When H_i near the a-HfO₂/a-In₃GaZn₂O₈ interface (0.6 Å inside a-HfO₂ from interface 1, coordinated by 1 O (q = +1) or by 2 Hf and 1 Zn (q = -1)) is calculated with HSE06 (remark: one site in one model; one charge is only metastable; this method missed its lab check; includes rebonding), the vertical level above valence band of amorphous In3GaZn2O8 (charge 0 to +1) is 0.14 eV, the relaxation energy after the vertical transition (charge 0 to +1) is 4.75 eV and the mass-weighted displacement ΔQ between the charge states (+1/0) is 10.7 amu^½ Å.